Calculated properties

Within r2SCAN+rVV10, the (201) surface of La4Bi2S9 (Pnma) (ending in LaS over S and La) is found to have an outer atoms move out from slab middle (S) of -0.09 Å and an outer atoms move out from slab middle (La) of -0.49 Å.
The (110) face of cubic RhSbS (P213) (terminated by S over Rh, from the bulk band edges) was studied in HSE06, where its electron affinity equals 4.00 eV.
Within r2SCAN with HSE06 band edges, an Al self-interstitial (Al_i) in α-Li3AlF6 (remark: further charges may be stable) is found to have a zero phonon line (hole capture at charge +1) of 7.10 eV, a relaxation energy (hole capture at charge +1) of 2.64 eV, a mean phonon energy (hole capture at charge +1) of 50 meV, a lower bound on the Huang Rhys factor (hole capture at charge +1) of 52.6, a classical barrier to nonradiative capture (hole capture at charge +1) of 1.87 eV and an emission peak if radiative (hole capture at charge +1) of 4.45 eV.
Within r2SCAN, a disordered solid solution of Sc0.75Ca0.25Cu2Si2 (I4/mmm) is found to have a volume of 14.9 Å³/atom.
A random alloy of In0.25Ga0.75Se (P63/mmc) was studied in HSE06, where its gaps to the conduction edge at other points (M) equals 1.81 eV.
The (100) face of orthorhombic Fe5Ga2B2 (Cmce) (terminated by Ga over 2 Fe) was studied in r2SCAN, where its tensile surface stress averaged over directions equals 0.8 N/m.
A disordered solid solution of BAs0.246P0.754 (F-43m) was studied in HSE06, where its theoretical band gap with spin-orbit coupling equals 1.88 eV and its theoretical gap bowing equals 0.11 eV.
A disordered solid solution of SrSn0.625Zr0.375O3 (Pnma) was studied in r2SCAN, where its energy of formation equals -2.91 eV/atom.
La vacancy in La4Si2O7Se3 (I41/amd) (site 16h at 0 0.01 0.33, in the growth that favours it most) was studied in r2SCAN with HSE06 band edges (remark: further charges may be stable), where its formation energy with Fermi level at valence band top (charge +1) equals 2.52 eV, its formation energy with Fermi level at valence band top (charge -1) equals 3.83 eV, its formation energy with Fermi level at valence band top (charge -2) equals 4.16 eV and its formation energy with Fermi level at valence band top (charge -3) equals 5.21 eV.
Within HSE06, the (10-11) surface of MgNi4O8 (R-3m) (ending in 2 O over 2 Ni, from the bulk band edges) is found to have an electron affinity of 6.46 eV.
The (111) face of CuAl2O4 spinel (terminated by half a plane of Al over Cu) was studied in r2SCAN, where its work function equals 4.89 eV.
Within r2SCAN+rVV10, BaSn2As2 (R-3m) is found to have a layer electron affinity of 3.61 eV, a layer thickness between outermost nuclei of 7.12 Å, a layer strain when freed of -2.3 %, a layer spacing in the crystal of 9.17 Å and a shortest contact between layers of 3.35 Å.
A neutral Cr vacancy defect (Vac_Cr) in hexagonal La3CrWO6S3 (P63/m) (Cr-rich) was studied in r2SCAN, where its defect formation energy equals 4.60 eV.
Within r2SCAN with HSE06 band edges, Nd on Ca's site in SrCaNF (R3m) (in the growth that favours it most) is found to have a formation energy with Fermi level at valence band top (charge +1) of -1.57 eV, a formation energy with Fermi level at valence band top (charge 0) of 1.06 eV, a formation energy with Fermi level at valence band top (charge -1) of 4.14 eV and a formation energy with Fermi level at valence band top (charge -2) of 7.45 eV.
Within HSE06, the (001) face of monoclinic C9H4MnN2O4 (P21/c) (terminated by H (out of CH2) over N (out of NH), C, H (out of NH), C, N, CH (out of CH2) and C, from the bulk band edges) is found to have an ionization energy of 7.08 eV.
Within HSE06, the (110) face of tetragonal AgCuZnSiTe4 (I-4) (terminated by half a plane of AgCuTe2 over Te, from the bulk band edges) is found to have an ionization energy of 5.49 eV.